First-principles data

the fifth transition state in the aqueous cleavage of the Si-O bond of Si(OH)F2-OSiH3 (a cluster model of SiO2) by HF2⁻ with NH4⁺, 3 further explicit waters, etchant at 1 mol/L, its parts already together, associative path; at this point: Si-O breaks / B3LYP-D4/C-PCM / Si-O distance (bond to the leaving group) 2.779 Å / magnitude of the imaginary frequency 58 cm-1
gaseous TaMeCl2⁻, doublet, anion of: dichloro(methyl)tantalum / B2GP-PLYP-D3(BJ)//ωB97X-D3(BJ) (remark: a ground state's spin is unsure) / electronic energy of the quartet relative to the doublet 0.14 eV
samarium-doped HfO<sub>2</sub> in the polar Pca2_1 phase, Sm on 12.5% of cation sites with compensating V_O on 3.12% of O sites, mechanically free, single Hf<sub>28</sub>Sm<sub>4</sub>O<sub>62</sub> SQS, monodomain, long axis as 1, polarization as 3, sign of P taken from the fluorite reference / DFT (r2SCAN) (remark: not checked against measurements) / piezoelectric constant e33 -0.87 C/m² / piezoelectric constant e31 -0.86 C/m² / piezoelectric constant e32 -1.13 C/m² / piezoelectric constant e15 0.02 C/m² / piezoelectric constant e24 0.62 C/m²
otherwise H-covered 4H-SiC(0001) with bilayer steps, reaction BH3(g) → BH2* + H* (dissociative adsorption) at two neighbouring atoms of a step's edge (bare C and bare C), 2.62 nm² cell / r2SCAN+rVV10 / zero-point correction to the activation barrier (from the adsorbed state) -0.06 eV / zero-point correction to the transition-state energy (relative to the separated reactants) -0.01 eV / zero-point correction to the adsorption energy before reaction 0.05 eV / zero-point correction to the reaction energy (from the separated reactants to the product) 0.22 eV
the aqueous cleavage of the Si-O bond of Si(OH)3-OAl(OH)2(H2O) (a cluster model of a silicate of Al) by water, 3 further explicit waters, in pure water, associative path / ωB97M-V/C-PCM//B3LYP-D4 (remark: this method missed its lab check; the change with temperature is unreliable; the metal has fewer neighbors than in many solids, so may react far more easily than its film; the metal may hold too few waters; forms with a further bridge, which can be much lower, were left out) / log10 of the Eyring rate per bond in s⁻¹ (80 °C, in pure water) 0.2 / log10 of the Eyring rate per bond in s⁻¹ (160 °C, in pure water) 1.7
gaseous NbCl4(NCO), name: tetrachloro(isocyanato)niobium / ωB97M-V//ωB97X-D3(BJ) / change in the cation's energy on relaxing from the neutral's geometry -0.98 eV / change in the anion's energy on relaxing from the neutral's geometry -0.41 eV
surface step cyclo[CH(SiI)CHCHCHCH]* → (Cp)* + SiI* on the Si-terminated C54-TiSi<sub>2</sub>(111) surface / harmonic transition-state theory on rev-vdW-DF2 (remark: this method missed its lab check on barriers; the surface itself rearranges) / log10 of the backward rate constant in s⁻¹ (300 °C, per site at unit coverages) 6.3
sigma-5 (210)[001] symmetric tilt grain boundary in fcc Rh with B impurity, ground-state interstitial site, Γ = 1/0.81 atoms/nm² / DFT (r2SCAN) (remark: this method missed its lab check) / segregation energy from an interstitial site in bulk Rh (negative if bound) -1.20 eV
gas-phase dissociative ionization e⁻ + Pd(allyl)2 → Pd(allyl)⁺ + allyl + 2 e⁻ / PBE0-D3(BJ)//ωB97X-D3(BJ) (remark: not checked against measurements) / thermochemical threshold energy at 0 K 9.27 eV
gaseous Ge(iPr-fmd)2, iPr-fmd: N,N'-diisopropylformamidinato / PBE0-D3(BJ) / dipole moment 2.14 D / HOMO energy -5.75 eV / calculated HOMO-LUMO gap 5.49 eV / zero-point energy 1137.2 kJ/mol / standard entropy at 298 K 691 J/(mol K) / harmonic wavenumber of the strongest infrared band 1670 cm-1
reaction cyclo[CCCHCHCH]* → CHCHCCCH* on Co/Si-terminated CoSi(100) / optB88-vdW//rev-vdW-DF2 (remark: the same calculation in rev-vdW-DF2 missed its lab check; the saddle has no imaginary mode on a rigid slab) / activation barrier from the adsorbed reactant 1.31 eV
NiAl in Pm-3m, Si on Al's site, rich limits set by the pure elements or spontaneous vacancies, ignoring other compounds / PBEsol on r2SCAN geometries (remark: not checked against measurements) / solution energy (Ni-rich, Si from bulk Si) -1.21 eV / solution energy (Al-rich, Si from bulk Si) -0.09 eV